Computed values

TASK run on C22H14N2 (space group P21/c), at 1 GPa (remark: doubtful) finished: hole effective mass mh* harmonically averaged over directions = 2.663 m₀
DFT-HSE06 run on WO3 (space group P-421m), -2.4% uniaxial strain along [001] finished: computed minimum direct energy gap = 2.900 eV [experiment: unstrained WO3 (P21/c): smallest direct gap 3.5 eV (direct optical gap, photoelectrochemical)]
DFT-HSE06 run on ScSbIn₂O₆ (space group No. 146) finished: computed minimum direct energy gap = 2.676 eV
DFT-HSE06 run on AgCuNiSn (space group No. 47) (remark: doubtful: it includes the strain energy of another functional's geometry) finished: ΔEf = 0.0 eV per atom
DFT-HSE06 run on NaBa2O6At (space group Fm-3m), -1.2% uniaxial strain along [001] finished: computed minimum direct energy gap = 2.897 eV, elastic strain energy = 0.989 meV atom⁻¹, σ (uniaxial, tension positive) = -1.631 GPa
DFT-r2SCAN run on layered perovskite Sr2MoO4 (space group I4/mmm), +1.2% shear strain between [110] and [001] finished: electronic DOS in a window of about ±0.2 eV centered on the Fermi energy = 0.336 states/eV per atom, elastic strain energy = 0.404 meV atom⁻¹, shearing stress = 0.765 GPa
vdW-DF2 run on Ti₃Sn (space group No. 221), (001) plane strained biaxially by +1.6%, remaining dimensions unchanged finished: average vF = 1.599 10⁵ m/s, elastic strain energy = 5.207 meV atom⁻¹, half-trace of the in-plane stress tensor (compression negative) = 3.121 GPa
DFT-HSE06 run on BaGe (space group No. 2) finished: computed band gap = 0.0 eV